Task: estimate the optB88-vdW result for an isolated sheet of 2H-NbS2 (4-layer stack).
Answer: cleavage energy Ecl 0.5 J m⁻²

Task: estimate the DFT-LDA result for an isolated sheet of CdPSe3 (space group R-3) (1 ML).
Answer: E_vac − E_VBM 5.8 eV

Task: estimate the DFT-LDA result for an isolated sheet of SnPtS4 (space group P2/m) (3-layer stack).
Answer: calculated Eg 1.0 eV

Task: estimate the DFT (PBE) result for Zn substituting for Al (site 2 of 4) in kyanite (Al2SiO5) (space group P-1) (1 in 8).
Answer: a-axis lattice constant 5.704 angstrom, b-axis lattice constant 7.258 angstrom, unit-cell edge length c 7.947 angstrom, mean distance between the dopant and its 6 nearest neighbours 2.058 angstrom and volumetric strain based on volume per atom 2.098 %

Q: What does PBE+D3(BJ) give for ordered SnBr0.5I1.5 (space group P3m1)?
A: The a-axis lattice constant is 4.427 angstrom and the unit-cell edge length c is 13.65 angstrom.

Task: estimate the r2SCAN meta-GGA result for TaMoC2 (space group P-6m2).
Answer: calculated Eg 0.0 eV

Task: estimate the DFT (PBEsol) result for TiSiC2 (space group P6_3mc).
Answer: a-axis lattice constant 3.222 angstrom and unit-cell edge length c 10.28 angstrom

Q: What does revPBE give for a neutral Mg-on-Zn antisite in CdMgZn2Se2Te2 (space group Cmm2) (32-atom cell, from the pure elements) (remark: doubtful: it includes the strain energy of another functional's geometry)?
A: The energy of formation is -0.9 eV.

Q: What does PBE+D3(BJ) give for HfTiZrSe4Te2 (space group Cm)?
A: The V/N is 25 A^3/atom.

Q: What does PBE+D3(BJ) give for an isolated sheet of TiSnS2Se2 (space group Cm) (1 ML)?
A: The average nearest-neighbour interatomic distance is 2.507 angstrom, the vertical distance between the top and bottom atoms is 3.034 angstrom, the a-axis lattice constant is 3.537 angstrom and the b-axis lattice constant is 6.446 angstrom.

Task: estimate the r2SCAN meta-GGA result for a (100)-oriented NiZnAl4 surface (space group I422) (film 12.1 angstroms in thickness).
Answer: average nearest-neighbour interatomic distance 2.435 angstrom, slab thickness between the outermost nuclei 10.57 angstrom and smallest interatomic separation 2.357 angstrom

Task: estimate the DFT (PBEsol) result for Y3SbP2 (space group Immm).
Answer: E_form -1.5 eV/atom